Computed values

Rh(CH₂CHCH₂)(CH₂CHCH)(ads) → Rh(CH₂CHCH₂)(ads) + CH₂CHCH(ads) on RhAl(110) (Al/Rh termination, Al precoverage 11.9 nm⁻²), 1.01 nm² cell | harmonic transition-state theory on optB88-vdW//rev-vdW-DF2 (remark: the same calculation in rev-vdW-DF2 missed its lab check on clean surfaces' barriers; DFT didn't follow the whole path) | log10 of the rate constant of the forward reaction in s⁻¹ at 200 °C: 10.2 | log10 of the rate constant of the forward reaction in s⁻¹ at 300 °C: 10.7 | log10 of the rate constant of the forward reaction in s⁻¹ at 400 °C: 11.1 | log10(k_rev/s⁻¹) at 300 °C, per site at unit coverages: -1.5
surface dissociation step SiClN(CH₃)₂* + * → SiN(CH₃)₂* + Cl* on Co/Si-terminated CoSi₂(110) | harmonic transition-state theory on optB88-vdW//rev-vdW-DF2 (remark: the same calculation in rev-vdW-DF2 missed its lab check on barriers) | log10 of the rate constant of the forward reaction in s⁻¹ at 200 °C: 10.2 | log10 of the rate constant of the forward reaction in s⁻¹ at 300 °C: 10.9 | log10 of the rate constant of the forward reaction in s⁻¹ at 400 °C: 11.4 | log10(k_rev/s⁻¹) at 300 °C, per site at unit coverages: 7.3
the reaction CF3CCHC(CF3)O* → CF3CCHC(CF2)O* + F* on Al/Cu-terminated θ-CuAl2(101) | harmonic transition-state theory on optB88-vdW//rev-vdW-DF2 (remark: the same calculation in rev-vdW-DF2 missed its lab check on barriers) | log10 of the rate constant of the forward reaction in s⁻¹ at 200 °C: 11.1 | log10 of the rate constant of the forward reaction in s⁻¹ at 300 °C: 11.4 | log10 of the rate constant of the forward reaction in s⁻¹ at 400 °C: 11.6 | log10(k_rev/s⁻¹) at 300 °C, per site at unit coverages: -2.1
the reaction Ni(dmap)2* → Ni(dmap)* + dmap* on Ni/Si-terminated NiSi(111) precovered with 2.6 H per nm², 1.54 nm² cell, dmap: 1-dimethylamino-2-propoxide | harmonic transition-state theory on rev-vdW-DF2 (remark: this method missed its lab check on clean surfaces' barriers; may be too fast, as any rise to the separated fragments isn't counted) | log10 of the rate constant of the forward reaction in s⁻¹ at 200 °C: 9.5 | log10 of the rate constant of the forward reaction in s⁻¹ at 300 °C: 10.1 | log10 of the rate constant of the forward reaction in s⁻¹ at 400 °C: 10.6 | log10(reaction probability per collision from the gas) at 300 °C, site blocking by the layer ignored: 0.0
CH₃CH(CH₃)OH* → CH₃C(CH₃)OH* + H* on Mo(110) precovered with 5.3 I/nm², 1.12 nm² cell | harmonic transition-state theory on RPBE//rev-vdW-DF2 (remark: the layer rearranges into a higher form than its reference, and a lower one may exist; may be too fast, as any rise to the separated fragments isn't counted; the reactant is unbound in this method, so this means little) | log10 of the rate constant of the forward reaction in s⁻¹ at 200 °C: -8.4 | log10 of the rate constant of the forward reaction in s⁻¹ at 300 °C: -4.8 | log10 of the rate constant of the forward reaction in s⁻¹ at 400 °C: -2.2
conversion of cyclo[C(CH₃)(SiCl)CHCHCHCH]* to cyclo[C(CH₃)(Si)CHCHCHCH]* plus Cl* on the (210)-oriented, Si-terminated HfSi slab (axes b < c < a) | harmonic transition-state theory on rev-vdW-DF2 (remark: this method missed its lab check on barriers) | log10 of the rate constant of the forward reaction in s⁻¹ at 200 °C: 10.2 | log10 of the rate constant of the forward reaction in s⁻¹ at 300 °C: 10.7 | log10 of the rate constant of the forward reaction in s⁻¹ at 400 °C: 11.0 | log10(k_rev/s⁻¹) at 300 °C, per site at unit coverages: 10.8
RuO₃(OH)* dissociation to RuO₄* + H* at the (10-11) surface of ruthenium | harmonic transition-state theory on rev-vdW-DF2 (remark: this method missed its lab check on barriers; a bond is so stretched that an adsorbate may be little more than its pieces; the barrier may be far too high, as the path may not begin at the reactant's lowest pose) | log10 of the rate constant of the forward reaction in s⁻¹ at 200 °C: 1.8 | log10 of the rate constant of the forward reaction in s⁻¹ at 300 °C: 3.8
Si₂H₆* → SiH₃SiH₂* + H* on the Si-terminated tetragonal MoSi₂(112) surface with 4.0 PF₃/nm² preadsorbed, 1.24 nm² cell | harmonic transition-state theory on rev-vdW-DF2 (remark: this method missed its lab check on clean surfaces' barriers; the surface itself rearranges; the layer rearranges into a lower form than its reference; an adsorbed state may be short-lived; the layer has a lower arrangement that the search missed; counts from the reactant's rearranged layer; the top may be too high, as its layer is in a higher form than the reactant's; the search may have missed a lower arrangement of the layer) | log10 of the rate constant of the forward reaction in s⁻¹ at 200 °C: 6.9 | log10 of the rate constant of the forward reaction in s⁻¹ at 300 °C: 7.7 | log10 of the rate constant of the forward reaction in s⁻¹ at 400 °C: 8.3
decomposition of surface-bound H₂ to 2 surface-bound hydrogen atoms on the Rh(100) facet | harmonic transition-state theory on rev-vdW-DF2 (remark: this method missed its lab check on barriers; it probably has a faster way to split; no saddle was found on the path) | log10 of the rate constant of the forward reaction in s⁻¹ at 200 °C: 12.6 | log10 of the rate constant of the forward reaction in s⁻¹ at 300 °C: 12.7 | log10 of the rate constant of the forward reaction in s⁻¹ at 400 °C: 12.8 | log10(k_rev/s⁻¹) at 300 °C, per site at unit coverages: 7.0 | log10 of the reaction probability per gas-surface collision at 300 °C: 0.0
the reaction AlH3Cl* → AlH2Cl* + H* on Al-terminated NiAl(100) | harmonic transition-state theory on RPBE//rev-vdW-DF2 | log10 of the rate constant of the forward reaction in s⁻¹ at 200 °C: 8.2 | log10 of the rate constant of the forward reaction in s⁻¹ at 300 °C: 9.0 | log10 of the rate constant of the forward reaction in s⁻¹ at 400 °C: 9.6 | log10(k_rev/s⁻¹) at 300 °C, per site at unit coverages: 8.1
reaction Ti(N(CH3)2)Cl2* → Ti(N(CH3)2)Cl* + Cl* on Si/Ti-terminated Ti5Si3(0001) | harmonic transition-state theory on r²SCAN+rVV10//rev-vdW-DF2 (remark: the same calculation in rev-vdW-DF2 missed its lab check on barriers; run without spin, with rev-vdW-DF2's change with spin added; the program warned about an electronic state) | log10 of the rate constant of the forward reaction in s⁻¹ at 200 °C: 7.8 | log10 of the rate constant of the forward reaction in s⁻¹ at 300 °C: 8.6 | log10 of the rate constant of the forward reaction in s⁻¹ at 400 °C: 9.2 | log10(k_rev/s⁻¹) at 300 °C, per site at unit coverages: 4.7
reaction Hf(N(CH3)2)3N* + H* → Hf(N(CH3)2)2N* + HN(CH3)2* on Hf/N-terminated HfN(100) | harmonic transition-state theory on optB88-vdW//rev-vdW-DF2 (remark: the same calculation in rev-vdW-DF2 missed its lab check on barriers; a much lower path may exist) | base-10 logarithm of the per-site forward rate constant in s⁻¹ at 200 °C and unit coverages: -12.4 | base-10 logarithm of the per-site forward rate constant in s⁻¹ at 300 °C and unit coverages: -8.0 | base-10 logarithm of the per-site forward rate constant in s⁻¹ at 400 °C and unit coverages: -4.9 | log10(k_rev/s⁻¹) at 300 °C, per site at unit coverages: 1.2